We ran LAK on Sr$_2$InTaO$_6$ (space group I4/m, no. 87) and found that its effective mass of electrons is 0.68 m_0.
We ran PBEsol on Pb$_4$C$_3$Ge (space group P$\bar{4}$m2, no. 115) (+3% equibiaxial strain in (001)) (remark: doubtful) and found that its strain energy is 11.17 meV/atom.